DFT results

We ran r2SCAN meta-GGA on orthorhombic TiNbAl6 (space group Cmmm, No. 65) and found that its cell volume per atom is 15.7 Å^3/atom.
When tetragonal ordered ZnS0.8Te0.2 (space group I-4m2, No. 119) is calculated with DFT (PBEsol) (remark: doubtful), the ε(0) is 9.8.
We ran SevenNet-0 (machine-learned potential) on tetragonal Fe6ZnGe (space group P4/mmm, No. 123) (+1.6% biaxial strain parallel to (001)) and found that its min. optical phonon freq. at Γ (imag. as negative) is 57.22 cm⁻¹.
We ran HSE12 on orthorhombic Sc3GeSe2 (space group Immm, No. 71) (uniaxially strained by -1.5% along [100]) and found that its min. optical phonon freq. at Γ (imag. as negative) is 110.0 cm⁻¹.
We ran BEEF-vdW on tetragonal CoCu2SiSe4 (space group I-42m, No. 121) (remark: not the ground state) and found that its theoretical bandgap is 0.00 eV.
When triclinic ZnCdHgO3 (space group P1, No. 1) is calculated with TM (remark: doubtful: it includes the strain energy of another functional's geometry), the ΔE_mix vs. Cc ZnCd2O3 and Cc ZnHg2O3 is 1.912 meV per atom.
We ran EV93 on hexagonal NaGaGe (space group P6_3/mmc, No. 194) and found that its CBM effective mass is 0.39 m_e.
We ran r²SCAN+SOC on V5Mo3 (space group Cmmm) and found that its cell volume per atom is 14.1 Å^3/atom.
When Al5N2PAs2 (space group Cm) is calculated with DFT (PBEsol) (remark: doubtful), the CBM effective mass is 0.36 m_e.
We ran HISS on tetragonal MnAlSi (space group I4mm, No. 107) (remark: without LO-TO splitting) and found that its highest-frequency Γ mode without LO–TO splitting is 548 cm⁻¹.
We ran r2SCAN meta-GGA on orthorhombic InAlPSb (space group P222_1, No. 17) (remark: without LO-TO splitting) and found that its highest-frequency Γ mode without LO–TO splitting is 368 cm⁻¹.
We ran r2SCAN meta-GGA on orthorhombic Na4Ag2Br3Cl3 (space group Amm2, No. 38) and found that its orientationally averaged electronic relative permittivity εr,∞ is 3.245 and its mean long-wavelength refractive index is 1.801.